First-principles data

| compound | method | remark | bond dissociation energy at 0 K [eV] |
|---|---|---|---|
| reaction CH$_{2}$BrI(g) → CH$_{2}$I(g) + Br(g) | PBE0-D3(BJ)//ωB97X-D3(BJ) | not checked against measurements | 2.72 |